Simulation summary

| Compound | System | Method | Remark | Electronic reaction energy [eV] | Reaction free energy with each gas at 1 bar (200 °C) [eV] | Reaction free energy with each gas at 1 bar (300 °C) [eV] | Reaction free energy with each gas at 1 bar (400 °C) [eV] |
|---|---|---|---|---|---|---|---|
| deposition of Ru(s) from RuF₅(g) and 5/2 CH₃CH(CH₃)OH(g), releasing 5/2 CH₃C(CH₃)O(g) and 5 HF(g) | - | r²SCAN+rVV10//rev-vdW-DF2 | this method missed its lab check, putting depositions too far uphill | -1.91 | -4.93 | -5.50 | -6.07 |
| reaction 10/3 RhAl(s) + [RhCl(CO)2]2(g) → 4/3 Al2O3(s) + 2/3 AlCl3(s) + 16/3 Rh(s) + 4 C(s) | - | RPBE//rev-vdW-DF2 | this method missed its lab check, putting depositions too far uphill | -6.31 | -4.34 | -3.94 | -3.55 |
| Mo(PF₃)₆ (g) + 6 H₂O₂ (g) = Mo (s) + 6 POF₃ (g) + 6 H₂O (g) | - | optB88-vdW//rev-vdW-DF2 | this method missed its lab check, putting depositions too far uphill | -19.48 | -22.96 | -23.64 | -24.28 |
| reaction Ir(MeCp)(cod)(g) + 9/2 CH3CH(CH3)OH(g) → Ir(s) + 9/2 CH3C(CH3)O(g) + 7 C2H4(g) | cod: 1,5-cyclooctadiene | r²SCAN+rVV10//rev-vdW-DF2 | this method missed its lab check, putting depositions too far uphill | 5.58 | -0.55 | -1.67 | -2.79 |
| reaction RhCp(CO)2(g) + 10 HCOOH(g) → Rh(s) + 17 CO(g) + 15/2 H2(g) + 5 H2O(g) | - | optB88-vdW//rev-vdW-DF2 | this method missed its lab check, putting depositions too far uphill | 15.71 | 0.73 | -1.88 | -4.49 |
| reaction 5/2 [Al(N(CH3)2)3]2(g) + TiF4(g) → TiAl(s) + 4 AlF(g) + 15/2 HN(CH3)2(g) + 15/2 CH3NCH2(g) | - | RPBE//rev-vdW-DF2 | this method missed its lab check, putting depositions too far uphill | 16.30 | 2.74 | 0.14 | -2.44 |